Computed values

Within LDA, Pt4Ag4Mg3Pb (space group Pmm2) (remark: doubtful: the cell and its end members may not have kept one structure) is found to have an E<sub>mix</sub> (ref. PtAgPb and PtAgMg, both Imma) of -13.06 meV per atom.